First-principles data

GGA-PBEsol predicts that the (11-20) surface of CuZnSe₂ (copper zinc selenide) (R3m) (7.8 Å thick film) has a mean distance to the nearest neighbour of 2.332 Å, a distance between the film's outermost nuclei of 6.524 Å and a shortest distance between two atoms of 2.305 Å.

PBEsol+U predicts that Mn substituting for Zn (site 1 of 2) in Mg2CdZn2O5 (R3m) (16.7% Mn) has a calculated gap between filled and empty levels of 0.000 eV.

PW91+SOC predicts that the point defect Y_{Ca} in CaMg₄Hf intermetallic (P-6m2) (25% Y substitution) has a density of states within about 0.4 eV of the Fermi level of 1.004 states/eV per atom.

r²SCAN predicts that the trirutile Bi₂MgO₆ (100) surface (4.9 Å thick film) has a calculated smallest direct gap of 1.186 eV. When Bi2MgO6 (P42/mnm) is measured, the band gap is 1.8 eV (approximate, n-type conducting).

r²SCAN predicts that Li2VCoP2 (P-4m2) has a net moment of 0.36 μB per atom.

PBEsol+D3 gives a sheet of H4CdZnO4 (P2/m) (1 layer) an electron affinity of 1.32 eV.

GGA-PBEsol gives the (111) surface of potassium hexachloromolybdate(IV) (Fm-3m) (11.2 Å thick film) a calculated band gap of 0.00 eV.

GGA-PBEsol gives the (11-20) surface of Si2GeSn (R3m) (8.1 Å film, hydrogen-capped) an electron affinity of 3.53 eV.

GGA-PBE predicts that the (100) surface of Sr₂TiSnO₆ (strontium titanium tin oxide) (I4/m) (5.6 Å thick film) has a surface energy of 0.78 J/m².

DFT-LDA gives the (11-20) surface of Sn2CGe (P3m1) (7.9 Å film) an ionization potential of 4.64 eV.

HSE gives the neutral point defect V_{O} (site 5 of 10) in Lu₄AlNbO₁₀ (lutetium aluminum niobium oxide) (Cc) (32 atoms per supercell) a calculated widest gap near the Fermi level of 2.651 eV and a calculated gap between filled and empty levels of 2.380 eV.

GGA-PBEsol gives the GeO₄Sn (010) surface (Cmmm) (13.1 Å thick film) a surface energy of 1.12 J/m².

GGA-PBE gives the point defect S_{N} in Cu₄SnN₄ (copper tin nitride) (P-43m) (sublattice concentration 1/16) a substitution energy of -2.04 eV.

GGA-PBEsol predicts that the neutral point defect Cᵢ in C₃Hf₂NTi₂ (R-3m) (32 atoms per supercell) has a density of states within about 0.4 eV of the Fermi level of 0.218 states/eV per atom.

GGA-PBEsol predicts that ZrTiN (zirconium titanium nitride) (Cmmm) has a lowest optical phonon at the zone centre (negative if imaginary) of 74.66 cm⁻¹.

RPBE gives the MnP-type nickel monosilicide (001) surface (5.6 Å thick film) a work function of 4.09 eV. Experimentally, NiSi (Pnma) has a work function of 4.82 eV.